First-principles data

Compound  System  Functional  Remark  Result
surface reaction NiCl2(ads) + Al(ads) → AlCl(ads) + NiCl(ads) on Al/Ni-terminated NiAl(110)  -  r²SCAN+rVV10//rev-vdW-DF2  the same calculation in rev-vdW-DF2 missed its lab check; a lower minimum lies just before the saddle  activation barrier from the separately adsorbed reactants 0.04 eV
gaseous Mo(O)HCl  name: chlorohydridooxomolybdenum  ωB97M-V without VV10//ωB97X-D3(BJ)  -  dipole moment 0.42 D